{"formula": "CdSiBi2", "sg": "I-42d", "case": "+1% uniaxial strain along [100]", "xc": "DFT (r2SCAN)", "E(ε) − E(0) [meV/atom]": 0.366, "tension-positive uniaxial stress [GPa]": 0.352}
{"formula": "Fe4Al3Ge", "sg": "P4/mmm", "xc": "DFT (PBEsol)", "bulk modulus K [GPa]": 199}